{"formula": "CdZnGe2P4", "sg": "I-4", "xc": "DFT-r2SCAN", "band center of the strongest IR absorption [cm^-1]": 350, "intensity of the strongest IR band [km/mol]": 731, "total integrated IR intensity [km/mol]": 2152, "maximum polar-mode LO frequency ωLO [cm^-1]": 399}
{"formula": "UCu2Sr2S5", "sg": "No. 12", "xc": "DFT-r2SCAN", "minimum copper–sulfur bond distance d_min [Å]": 2.30, "minimum uranium–sulfur bond distance d_min [Å]": 2.68, "minimum strontium–sulfur bond distance d_min [Å]": 2.96}
{"formula": "In5AuTe8", "sg": "No. 5", "xc": "r2SCAN+rVV10 and r2SCAN", "remark": "signs depend on the cell's orientation", "piezoelectric polarisation per unit strain, e34 [C/m²]": 0.16, "piezoelectric polarisation per unit strain, e36 [C/m²]": -0.02}
{"formula": "AgInGeS4", "sg": "I-4", "case": "holes", "xc": "HSE06 with spin–orbit coupling", "Seebeck coefficient (1e+18 cm⁻³ doping, 300 K) [μV K⁻¹]": 702, "Seebeck coefficient (1e+19 cm⁻³ doping, 300 K) [μV K⁻¹]": 505, "Seebeck coefficient (1e+20 cm⁻³ doping, 300 K) [μV K⁻¹]": 315, "Seebeck coefficient (1e+21 cm⁻³ doping, 300 K) [μV K⁻¹]": 156}
{"formula": "WSi", "sg": "No. 129", "xc": "DFT-r2SCAN", "temperature coefficient of resistivity at 300 K [% per K]": 0.39, "ρ(77 K) [μΩ-cm]": 1.7, "ρ_wire (8 nm, 300 K, best of three axes) [μΩ-cm]": 43, "current-weighted average electron MFP ⟨ℓ⟩ at 300 K [nm]": 18, "Drude scattering time τ at 300 K [fs]": 28, "electronic thermal conductivity LσT at 300 K (Wiedemann–Franz) [W/(m·K)]": 48}
{"formula": "RuAsTe", "sg": "No. 14", "xc": "DFT-r2SCAN", "vibrational contribution to the free energy at 50 K [meV/atom]": 35, "vibrational contribution to the free energy at 100 K [meV/atom]": 33, "vibrational contribution to the free energy at 200 K [meV/atom]": 17, "vibrational contribution to the free energy at 298 K [meV/atom]": -9, "vibrational contribution to the free energy at 600 K [meV/atom]": -130, "vibrational contribution to the free energy at 1000 K [meV/atom]": -351}
{"formula": "RuTe2O6", "sg": "No. 14", "xc": "DFT-r2SCAN", "average on-site harmonic force constant for ruthenium [N/m]": 558, "average on-site harmonic force constant for tellurium [N/m]": 424, "average on-site harmonic force constant for oxygen [N/m]": 222}
{"formula": "In3BF6", "sg": "No. 63", "case": "electron carriers", "xc": "HSE06 with spin–orbit coupling", "Seebeck coefficient (1e+18 cm⁻³ doping, 600 K) [μV K⁻¹]": -636, "Seebeck coefficient (1e+19 cm⁻³ doping, 600 K) [μV K⁻¹]": -438, "Seebeck coefficient (1e+20 cm⁻³ doping, 600 K) [μV K⁻¹]": -245, "Seebeck coefficient (1e+21 cm⁻³ doping, 600 K) [μV K⁻¹]": -90}
{"formula": "CuPt-ordered GaAs0.5P0.5", "sg": "No. 160", "xc": "HSE06 with spin–orbit coupling", "Seebeck coefficient along a at zero doping and T = 900 K [μV K⁻¹]": -269, "intrinsic c-axis thermopower at 900 K [μV K⁻¹]": -488}
{"formula": "ordered InSe0.25S0.75", "sg": "No. 31", "xc": "r2SCAN with spin–orbit coupling", "remark": "The undoped crystal's own electrons and holes change the coefficient by 10 μV/K or more up to 10¹⁸ per cm³ at 900 K, and the second set's often at heavier doping and lower temperature too. Those values hang on the gap, and on giving electrons and holes the same relaxation time. r2SCAN usually makes a gap too narrow. HSE06 gives these bands a gap of 1.48 eV", "intrinsic σ/τ along the a axis at 600 K [×10¹⁸ per Ω m s]": 0.00024, "intrinsic σ/τ along the a axis at 900 K [×10¹⁸ per Ω m s]": 0.016, "intrinsic σ/τ along b at 600 K [×10¹⁸ per Ω m s]": 0.00017, "intrinsic σ/τ along b at 900 K [×10¹⁸ per Ω m s]": 0.011, "intrinsic c-axis conductivity normalised by the relaxation time τ at 600 K [×10¹⁸ per Ω m s]": 7.3e-05, "intrinsic c-axis conductivity normalised by the relaxation time τ at 900 K [×10¹⁸ per Ω m s]": 0.0047}
{"formula": "MgKP", "sg": "No. 129", "case": "T/K = 300", "xc": "DFT-r2SCAN", "κ-weighted median phonon group velocity for transport along the most conductive direction [km s⁻¹]": 2.2, "median phonon scattering time for heat-carrying modes in the direction of best heat conduction [ps]": 6.5}
{"formula": "strontium pyroantimonate weberite", "case": "electron carriers", "xc": "HSE06 with spin–orbit coupling", "Seebeck coefficient (1e+18 cm⁻³ doping, 900 K) [μV K⁻¹]": -495, "Seebeck coefficient (1e+19 cm⁻³ doping, 900 K) [μV K⁻¹]": -300, "Seebeck coefficient (1e+20 cm⁻³ doping, 900 K) [μV K⁻¹]": -126}
{"formula": "Pt2Al3", "sg": "P-3m1", "xc": "DFT-r2SCAN", "ρ (I ∥ a) at 300 K [μΩ-cm]": 5.1, "c-axis resistivity at 300 K [μΩ-cm]": 9.3}
{"formula": "SnHgAg2SeS3", "sg": "No. 8", "xc": "r2SCAN+rVV10", "remark": "may be too low, without LO-TO splitting", "ω_max [cm^-1]": 345}
{"formula": "chalcopyrite ZnSnAs2", "sg": "I-42d", "xc": "r2SCAN+rVV10", "average phonon frequency of the Zn atoms [cm^-1]": 149, "average phonon frequency of the Sn atoms [cm^-1]": 137, "average phonon frequency of the As atoms [cm^-1]": 175}
{"formula": "Sc2SeS2", "sg": "No. 71", "case": "electron carriers", "xc": "HSE06 with spin–orbit coupling", "Seebeck coefficient (1e+18 cm⁻³ doping, 600 K) [μV K⁻¹]": -585, "Seebeck coefficient (1e+19 cm⁻³ doping, 600 K) [μV K⁻¹]": -390, "Seebeck coefficient (1e+20 cm⁻³ doping, 600 K) [μV K⁻¹]": -224, "Seebeck coefficient (1e+21 cm⁻³ doping, 600 K) [μV K⁻¹]": -113}
{"formula": "SiAsTe3", "sg": "No. 148", "case": "mobile holes (h⁺)", "xc": "HSE06 with spin–orbit coupling", "(S²σ/τ)_max at T = 300 K [×10¹⁰ W/(m K² s)]": 12, "(S²σ/τ)_max at T = 600 K [×10¹⁰ W/(m K² s)]": 26, "(S²σ/τ)_max at T = 900 K [×10¹⁰ W/(m K² s)]": 40}
{"formula": "NaMgBO3", "sg": "C2/c", "case": "holes", "xc": "HSE06 with spin–orbit coupling", "(S²σ/τ)_max at T = 300 K [×10¹⁰ W/(m K² s)]": 12, "(S²σ/τ)_max at T = 600 K [×10¹⁰ W/(m K² s)]": 32, "(S²σ/τ)_max at T = 900 K [×10¹⁰ W/(m K² s)]": 48}
{"formula": "RbSbBrF3", "sg": "No. 2", "case": "mobile holes (h⁺)", "xc": "HSE06 with spin–orbit coupling", "remark": "The holes are so heavy that they may hop rather than move in bands, which the calculation assumes", "(S²σ/τ)_max at T = 300 K [×10¹⁰ W/(m K² s)]": 10, "(S²σ/τ)_max at T = 600 K [×10¹⁰ W/(m K² s)]": 11, "(S²σ/τ)_max at T = 900 K [×10¹⁰ W/(m K² s)]": 11}
{"formula": "Sb4As2Se3", "sg": "No. 12", "xc": "r2SCAN+rVV10", "calculated E_gap [eV]": 0.0}
{"formula": "K2PrBr5", "sg": "Pnma", "xc": "r2SCAN+rVV10", "square root of the per-axis mean-square displacement (MSD) of K at 298 K [Å]": 0.165, "square root of the per-axis mean-square displacement (MSD) of Pr at 298 K [Å]": 0.118, "square root of the per-axis mean-square displacement (MSD) of Br at 298 K [Å]": 0.144}
{"formula": "sodium azide", "sg": "No. 166", "xc": "DFT-HSE06", "ε∞": 2.27, "refractive index n": 1.51, "n_max − n_min": 0.413, "below-gap reflectance": 0.041, "electronic polarizability volume [Å³ per formula unit]": 4.08, "observed": "electronic permittivity = 2.2, refractive index = 1.52 (along c), size of the birefringence = 0.36 (at 589 nm)"}
{"formula": "CaB2C6", "sg": "Fmm2", "xc": "DFT-r2SCAN", "remark": "signs depend on the cell's orientation", "piezoelectric strain constant d15 [pC/N]": -2.7, "piezoelectric strain constant d24 [pC/N]": -1.1, "piezoelectric strain constant d31 [pC/N]": -1.4, "piezoelectric strain constant d32 [pC/N]": 1.2, "piezoelectric strain constant d33 [pC/N]": 1.8}
{"formula": "C8H10Br2MnN4O2", "sg": "No. 15", "xc": "r2SCAN+rVV10", "ω_max [cm^-1]": 3661, "highest LO phonon frequency at Γ [cm^-1]": 3661, "average phonon wavenumber [cm^-1]": 1018, "Debye temperature ΘD based on the mean phonon frequency ⟨ω⟩ [K]": 1953, "largest phonon DOS gap [cm^-1]": 1522, "ZPVE [meV/atom]": 189.4}
{"formula": "silver(I) fluoride", "sg": "No. 194", "case": "mobile holes (h⁺)", "xc": "r2SCAN with spin–orbit coupling", "remark": "The undoped crystal's own electrons and holes change the coefficient by 10 μV/K or more up to 10¹⁹ per cm³ at 300 K, up to 10²⁰ at 600 K and up to 10²¹ at 900 K, and the second set's often at heavier doping and lower temperature too. Those values, of which some even have their sign reversed, hang on the gap, and on giving electrons and holes the same relaxation time. r2SCAN usually makes a gap too narrow. HSE06 gives these bands a gap of 1.43 eV", "(S²σ/τ)_max at T = 300 K [×10¹⁰ W/(m K² s)]": 31, "(S²σ/τ)_max at T = 600 K [×10¹⁰ W/(m K² s)]": 49, "(S²σ/τ)_max at T = 900 K [×10¹⁰ W/(m K² s)]": 42}
{"formula": "SnSr3Se4", "sg": "No. 123", "xc": "r2SCAN with spin–orbit coupling", "remark": "The undoped crystal's own electrons and holes change the coefficient by 10 μV/K or more up to 10¹⁸ per cm³ at 900 K, and the second set's often at heavier doping and lower temperature too. Those values hang on the gap, and on giving electrons and holes the same relaxation time. r2SCAN usually makes a gap too narrow. HSE06 gives these bands a gap of 0.96 eV", "σ/τ (undoped, 600 K) [×10¹⁸ per Ω m s]": 0.0075, "σ/τ (undoped, 900 K) [×10¹⁸ per Ω m s]": 0.13}
{"formula": "Fe2O3", "sg": "Ia-3", "case": "at 300 K", "xc": "r2SCAN+U", "cubic-to-harmonic force ratio in percent at classical thermal displacements": 15, "percentage contribution of four-phonon processes to the scattering of heat-carrying phonons": 3, "off-diagonal contribution to lattice thermal conductivity in percent": 13}
{"formula": "lutetium scandate", "sg": "No. 185", "case": "T/K = 300", "xc": "DFT-r2SCAN", "50% thermal conductivity accumulation frequency at 100 nm grain size [cm^-1]": 79, "90% thermal conductivity accumulation frequency at 100 nm grain size [cm^-1]": 240}
{"formula": "SnMn2CaO6", "sg": "No. 146", "xc": "r2SCAN+U and HSE06", "ε(0)": 14}
{"formula": "SrZrB2O6", "sg": "No. 148", "case": "electron carriers", "xc": "r2SCAN with spin–orbit coupling", "(S²σ/τ)_max at T = 300 K [×10¹⁰ W/(m K² s)]": 17, "(S²σ/τ)_max at T = 600 K [×10¹⁰ W/(m K² s)]": 22, "(S²σ/τ)_max at T = 900 K [×10¹⁰ W/(m K² s)]": 20}
{"formula": "Tl2PbSe2O8", "sg": "No. 166", "xc": "r2SCAN+rVV10", "remark": "has imaginary modes; without LO-TO splitting", "highest phonon wavenumber at q = 0 (without LO–TO splitting) [cm^-1]": 866}
{"formula": "SnZnSbAs", "sg": "No. 9", "xc": "r2SCAN+rVV10", "vibrational contribution to the free energy at 50 K [meV/atom]": 25, "vibrational contribution to the free energy at 100 K [meV/atom]": 20, "vibrational contribution to the free energy at 200 K [meV/atom]": -4, "vibrational contribution to the free energy at 298 K [meV/atom]": -39, "vibrational contribution to the free energy at 600 K [meV/atom]": -189, "vibrational contribution to the free energy at 1000 K [meV/atom]": -448}